{"compound": "BaSrZn2F8", "space_group": "I-4, no. 82", "method": "DFT-r2SCAN", "in-plane electron effective mass m*_ab [m₀]": 0.57, "conduction-band effective mass along c [m₀]": 0.58}
{"compound": "Ag2Al2GeS6", "space_group": "C2/m, no. 12", "method": "DFT-r2SCAN", "electron mass 17° off the a-axis [m₀]": 0.51, "electron effective mass along [010] [m₀]": 0.68, "electron effective mass m_e* at 17° from the (001) normal [m₀]": 1.7}
{"compound": "ordered AgI0.25Br0.75", "space_group": "I-42m, no. 121", "method": "r2SCAN+rVV10", "in-plane electron effective mass m*_ab [m₀]": 0.24, "conduction-band effective mass along c [m₀]": 0.23}
{"compound": "γ-Na2B4O7", "space_group": "P-1", "method": "DFT-r2SCAN", "effective mass m_n* for electrons 20° away from [110] [m₀]": 0.57, "effective mass m_n* for electrons 20° away from [1−10] [m₀]": 0.60, "effective mass m_n* for electrons 9° away from [111] [m₀]": 0.74}